cubic ordered Cd0.75Zn0.25S (space group No. 215), shear strain of +3% between the [001] and [110] directions by PBEsol (remark: doubtful) -> static dielectric constant 9.8
rhombohedral KLaTe2 (space group No. 166) by PBEsol -> static dielectric constant 13.0
cubic ordered Cd0.5Zn0.5Sc2O4 (space group No. 216) by PBEsol -> static dielectric constant 16.7
hexagonal lithium iodide (space group No. 194) by RPBE+D3 -> static dielectric constant 18.4; vs measured: LiI (Fm-3m): static permittivity 16.85
cubic Mg3NH3 (space group No. 221) by PBEsol -> static dielectric constant 12.2
zinc-blende cadmium sulfide (space group No. 216), uniaxial strain ∥ [001]: +2% by PBEsol (remark: doubtful) -> static dielectric constant 10.0; vs measured: unstrained CdS (P63mc): static permittivity 9.1
InAlN2 (space group R-3m) by PBEsol -> static dielectric constant 28.7
trigonal InScNP (space group No. 156), (0001) biaxial strain, ε∥ = +2.25%, ε⊥ = 0 by PBE (remark: doubtful) -> static dielectric constant 17.2
cubic aluminum nitride (space group No. 225) by PBE -> static dielectric constant 20.2; vs measured: AlN (P63mc): static permittivity 8.9 (at 1 GHz)
rhombohedral ordered Mg0.5Zn0.5O (space group No. 166) by PBEsol -> static dielectric constant 16.1
alpha-rhombohedral boron, +3% strain along the [1-100] axis, no transverse cell relaxation by PBEsol -> static dielectric constant 9.7; vs measured: unstrained B (phase not stated): static permittivity 12 (approximate value)
hexagonal Ga2AlN3 (space group No. 186) by PBE -> static dielectric constant 10.1